First-principles data

gas-phase reaction NiCp(NO) → NiCp + NO by a collision-limit estimate on ωB97M(2)//PBE0-D3(BJ) with Lindemann falloff (remark: not checked against measurements) -> log k upper limit (base 10, k in s⁻¹) at 300 °C and 100 Pa N2 -11.3